Simulation summary

wurtzite AlN (P63mc), Ga on Al's site next to Hf on Al's site, charge -1; DFT (r2SCAN) (remark: such values missed their lab check); N 1s initial-state CLS (binding-energy scale, perfect-crystal reference) of one atom at a distance of 5.7 Å from the defect centre: -0.61 eV
wurtzite GaN (P63mc), Cd on Ga's site next to interstitial H, charge 0; DFT (r2SCAN) (remark: such values missed their lab check); N 1s initial-state CLS (binding-energy scale, perfect-crystal reference) of one atom at a distance of 0.7 Å from the defect centre: 0.61 eV; initial-state chemical shift of the nitrogen 1s binding energy with respect to the defect-free host, averaged over 2 atoms 3.1 Å from the defect centre (3rd of 3 environments at that distance in descending order of value): -0.49 eV; initial-state ΔEB(N 1s) w.r.t. perfect crystal (one atom at r = 3.1 Å from defect center, 2nd highest value of 3 site types at this r): -0.42 eV; initial-state N 1s ΔBE referenced to the defect-free host (1 atom, distance to defect center 3.1 Å, algebraic maximum over 3 nonequivalent sites at that distance): 0.17 eV; initial-state N 1s BE shift vs. the perfect crystal (avg. of 4 atoms, 3.4 Å from defect center): 0.08 eV
hexagonal boron nitride, N antisite on the B site complexed with a N antisite on the B site (NB–NB), at the measured lattice, charge 0; DFT (r2SCAN) (remark: such values missed their lab check); N 1s initial-state CLS (binding-energy scale, perfect-crystal reference) of one atom at a distance of 0.9 Å from the defect centre: 2.40 eV; initial-state N 1s BE shift vs. the perfect crystal (avg. of 2 atoms, 1.2 Å from defect center): 3.92 eV; initial-state N 1s BE shift vs. the perfect crystal (avg. of 2 atoms, 1.9 Å from defect center): 1.39 eV; initial-state N 1s BE shift vs. the perfect crystal (avg. of 2 atoms, 2.6 Å from defect center): 1.52 eV; N 1s initial-state CLS (binding-energy scale, perfect-crystal reference) of one atom at a distance of 3.1 Å from the defect centre: 0.22 eV; N 1s initial-state CLS (binding-energy scale, perfect-crystal reference) of one atom at a distance of 3.3 Å from the defect centre: -0.23 eV